DFT results

rev-vdW-DF2 run on the reaction Mo(CH2CHCH2)(CO)2* → Mo(CO)2* + CH2CHCH2* on Mo(110) (remark: this method missed its lab check; the barrier may be too low, as DFT didn't follow the whole path) finished: activation energy (E_a) relative to the adsorbed reactant state = 0.66 eV